Computed values

We ran Slack's formula on r²SCAN's elastic constants on lanthanum gallium oxide (La₃GaO₆) (Cmc2₁) and found that its lattice thermal conductivity at 300 K by Slack's formula is 2.5 W/(m K).

When PbTi3O7 (P21/m) is calculated with Slack's formula on r²SCAN's elastic constants, the lattice thermal conductivity at 300 K by Slack's formula is 5.9 W/(m K).